crystal	system	functional	remark	result
polar orthorhombic (Pca21) Hf0.5Zr0.5O2 with La on 6.25% of the cation sites and compensating vacancies on 1.56% of the O sites	(001) film with ε_xx = ε_yy = +2% in the film plane, one quasirandom Hf15Zr15La2O63 supercell, monodomain, index 1 for the long axis, index 3 for the polarization direction relative to fluorite	r2SCAN	not checked against measurements	elastic constant C11 167 GPa; elastic constant C22 327 GPa; elastic constant C33 329 GPa; elastic constant C23 98 GPa; elastic constant C13 48 GPa; elastic constant C12 45 GPa
Ti-substituted Pca2₁ HfO2, 12.5% of cation sites	(001) film with ε_xx = ε_yy = 0% in the film plane, one quasirandom Hf28Ti4O64 supercell, monodomain, index 1 for the long axis, index 3 for the polarization direction relative to fluorite	r2SCAN+rVV10	not checked against measurements	elastic constant C11 332 GPa; elastic constant C22 401 GPa; elastic constant C33 390 GPa; elastic constant C23 119 GPa; elastic constant C13 80 GPa; elastic constant C12 120 GPa
wurtzite AlN with Hf on 2.08% of the cation sites and C on 2.08% of the anion sites	stress-free, one quasi-random Al47HfCN47 cell, single domain	LDA	not checked against measurements	elastic constant C11 388 GPa; elastic constant C12 147 GPa; elastic constant C13 114 GPa; elastic constant C33 355 GPa; elastic constant C44 116 GPa
wurtzite ZnO with Mg on 33.3% of the cation sites	(0001) film at -1% biaxial strain, one quasi-random Zn32Mg16O48 cell, single domain	r2SCAN	not checked against measurements	elastic constant C11 210 GPa; elastic constant C12 124 GPa; elastic constant C13 108 GPa; elastic constant C33 219 GPa; elastic constant C44 41 GPa
polar orthorhombic (space group No. 29) HfO2 co-substituted with La (3.12% of cation sites) and Sc (3.12% of cation sites) plus compensating O-site vacancies (1.56% of O sites)	σ = 0, Hf30LaScO63 SQS (one configuration), monodomain, direction 1 = longest axis, direction 3 = +P defined from the fluorite structure	LDA	not checked against measurements	elastic constant C11 407 GPa; elastic constant C22 388 GPa; elastic constant C33 383 GPa; elastic constant C23 130 GPa; elastic constant C13 130 GPa; elastic constant C12 162 GPa
polar orthorhombic (Pca21) ZrO2 with La on 6.25% of the cation sites and Mo on 3.12% of the cation sites	σ = 0, Zr29La2MoO64 SQS (one configuration), monodomain, direction 1 = longest axis, direction 3 = +P defined from the fluorite structure	r2SCAN	not checked against measurements	elastic constant C11 267 GPa; elastic constant C22 344 GPa; elastic constant C33 350 GPa; elastic constant C23 116 GPa; elastic constant C13 82 GPa; elastic constant C12 99 GPa
Ca-substituted wurtzite ZnO (4.17% cation-site substitution)	stress-free, Zn46Ca2O48 SQS supercell, one configuration, monodomain	LDA	not checked against measurements	elastic constant C11 215 GPa; elastic constant C12 136 GPa; elastic constant C13 123 GPa; elastic constant C33 221 GPa; elastic constant C44 37 GPa
wurtzite AlN alloyed with Sr and Si at 8.33% and 8.33% of the cation sites, respectively	stress-free, Al40Sr4Si4N48 SQS supercell, one configuration, monodomain	LDA	not checked against measurements	elastic constant C11 328 GPa; elastic constant C12 130 GPa; elastic constant C13 113 GPa; elastic constant C33 329 GPa; elastic constant C44 94 GPa
wurtzite AlN with Sc on 16.7% of the cation sites	(0001) film at -1% biaxial strain, one quasi-random Al40Sc8N48 cell, single domain	PBEsol	not checked against measurements	elastic constant C11 342 GPa; elastic constant C12 153 GPa; elastic constant C13 126 GPa; elastic constant C33 288 GPa; elastic constant C44 96 GPa
B-substituted wurtzite Al0.67Sc0.33N (8.33% cation-site substitution)	(0001) film, equibiaxial strain -2%, one SQS realization (Al28Sc16B4N48), single polarization domain	r2SCAN+rVV10	not checked against measurements	elastic constant C11 315 GPa; elastic constant C12 167 GPa; elastic constant C13 128 GPa; elastic constant C33 231 GPa; elastic constant C44 82 GPa
polar orthorhombic (Pca21) HfO2 with Cr on 12.5% of the cation sites and compensating vacancies on 3.12% of the O sites	stress-free, one quasi-random Hf28Cr4O62 cell, single domain, axis 1 the long one and 3 along the polarization as counted from fluorite	LDA	not checked against measurements	elastic constant C11 383 GPa; elastic constant C22 384 GPa; elastic constant C33 392 GPa; elastic constant C23 142 GPa; elastic constant C13 131 GPa; elastic constant C12 161 GPa
polar o-HfO2 co-doped with cation-site Y (12.5%) and anion-site F (6.25%)	σ = 0, Hf28Y4O60F4 SQS (one configuration), monodomain, direction 1 = longest axis, direction 3 = +P defined from the fluorite structure	r2SCAN	not checked against measurements	elastic constant C11 374 GPa; elastic constant C22 386 GPa; elastic constant C33 384 GPa; elastic constant C23 131 GPa; elastic constant C13 115 GPa; elastic constant C12 145 GPa